Computed values

Q: What does r2SCAN give for a neutral aluminum vacancy (VAl) (site 3 of 5) in monoclinic ordered In0.125Al0.875N (Cm) (vs. pure elements, 32 atoms/cell)?
A: The formation energy E_f is 9.03 eV.